Calculated properties

GW (G₀W₀@PBE) predicts that 2H-CuAlO2 (P63/mmc) (-3.6% biaxial strain in the (0001) plane, other dimensions held) has a calculated E_g^dir of 3.349 eV. bond-order (force field) predicts that Cd₃SeTe₂ (Imm2, No. 44) (+1.5% (010) biaxial strain) has an E_strained − E_unstrained of 3.252 meV atom⁻¹ and a mean in-plane stress (negative in compression) of 1.086 GPa. Tersoff (force field) gives β-cristobalite SiO₂ (Fd3̄m, No. 227) (+0.5% (111) biaxial strain) an E_strained − E_unstrained of 0.504 meV atom⁻¹ and a mean in-plane stress (negative in compression) of 0.888 GPa. DFT (PBEsol) predicts that Nb₃Sn (Pm3̄m, No. 221) has an a of 4.172 Å, a volumetric mass density of 9.086 g/cm³, a mean NN distance of 2.950 Å, a minimum first-shell distance around Sn of 2.950 Å and a maximum distance from Sn to its first-shell neighbors of 2.950 Å. When Nb3Sn (Cr3Si type, Pm-3n) is measured, the density is 8.92 g/cm³ (from X-ray cell, X-ray density). LAK gives Li₂PdAl (F4̄3m, No. 216) (using the Li₂AgAl cell parameters) a calculated energy gap of 0.00 eV. PET-MAD-S 1.6+D3(BJ) (machine-learned potential) gives In7GaTeSe7 (P3m1) (+3% shear strain between [11-20] and [1-100]) an E_strained − E_unstrained of 1.973 meV atom⁻¹ and a shear stress of 0.705 GPa. SCAN gives GaAl2AsSb2 (Pm) (+2.25% shear strain between [010] and [100]) a calculated E_g^dir of 0.569 eV. PBE+U predicts that Gd₂ErFeSi₃ (Cmcm, No. 63) has an atomic volume of 20.0 Å³/atom. DFT (PBE) predicts that MnPO4 (Cmcm) (-1% biaxial strain in the (001) plane) has an a of 5.235 Å, a b of 7.726 Å, a unit-cell parameter c of 6.566 Å, a volumetric mass density of 3.749 g/cm³, a mean NN distance of 1.602 Å and a minimum first-shell distance around P of 1.537 Å. In experiments on unstrained MnPO4 (purpurite, Pnma), the density is 3.4 g/cm³. rSCAN gives K₃NaS₂O₈ (P3̄m1, No. 164) (-1.2% (101̄0) biaxial strain) a CBM effective mass of 0.51 m₀. DFT (PBE) predicts that VN (P6₃/mmc, No. 194) (initially NiAs-type) has a volumetric mass density of 6.195 g/cm³, a mean NN distance of 2.070 Å, an a of 2.753 Å, a unit-cell parameter c of 5.304 Å and a minimum distance from V to any other atom of 2.070 Å. Measurements on VN (rocksalt, Fm-3m) find a density of 6.04 g/cm³ (X-ray density). WC gives PdTe₂ (P3̄m1, No. 164) (-3% equibiaxial strain in (0001), other strain components zero) a mean density of states in a window of roughly ±0.2 eV centred on E_F of 0.470 states/eV per atom. DFT (PBE) predicts that Ru₂CTe (Pmn2₁, No. 31) (-1.6% (001) biaxial strain) has a mean density of states in a window of roughly ±0.2 eV centred on E_F of 0.595 states/eV per atom, an E_strained − E_unstrained of 5.838 meV atom⁻¹ and a mean in-plane stress (negative in compression) of -3.580 GPa. DFT (PBE) predicts that GeSi2O6 (C222) (+1% uniaxial strain along [010]) has an a of 5.192 Å, a b of 9.233 Å, a unit-cell parameter c of 5.693 Å, a volumetric mass density of 2.736 g/cm³, a mean NN distance of 1.648 Å and a minimum first-shell distance around O of 1.630 Å. DFT (PBEsol) predicts that Al₃As₂Sb (P3m1, No. 156) (+0.75% uniaxial strain parallel to [0001]) has an E_strained − E_unstrained of 0.473 meV atom⁻¹ and an axial stress under uniaxial loading (tensile positive) of 0.835 GPa. DFT (PBE) predicts that YPb2TaO6 (Amm2) (+4.5% uniaxial strain along [010]) has a maximum distance from Y to its first-shell neighbors of 2.412 Å and a mean transverse normal strain of -0.887 %.